NbPt2 (Immm), (001)-oriented surface, 8.5 Å film by PBE -> average DOS within approximately ±0.2 eV of the Fermi level 1.139 states/eV per atom
TiTaNbC3 (P3m1), (11-20)-oriented surface, 7.7 Å film by r²SCAN -> average DOS within approximately ±0.2 eV of the Fermi level 0.359 states/eV per atom
AuCuSn2 (Pnnm), (010) surface, 14.6 Å film by optB88-vdW -> average DOS within approximately ±0.2 eV of the Fermi level 0.406 states/eV per atom
L10 NiFe (P4/mmm), (110) surface, 8.7 Å film by PBE -> average DOS within approximately ±0.2 eV of the Fermi level 0.852 states/eV per atom, maximum local spin moment 3.050 Bohr magnetons